First-principles data

Calculations on C substituting for O in RuO2 (P42/mnm) (1 in 16) with HISS yield a density of states within about 0.4 eV of the Fermi level of 0.053 states/eV per atom.

Calculations on Sc_Ti in cubic Ti2MoCo (#225) (1/16 substitution) with r²SCAN+SOC yield a density of states within about 0.4 eV of the Fermi level of 0.933 states/eV per atom.